First-principles data

clean Ru(0001), band of the antisymmetric N-C stretch of CH3 bonded to N (mixed with the rock of CH3 bonded to N; the 2nd highest in wavenumber of 3 such; one mode per cell) at the reacting site after the step Ti(NMe2)4 → Ti(NMe2)3* + NMe2*, cell covering 1.0 square nanometres | rev-vdW-DF2 (remark: such values missed their lab check in r2SCAN+rVV10; the product may have lower forms) | harmonic vibrational frequency 1100 cm⁻¹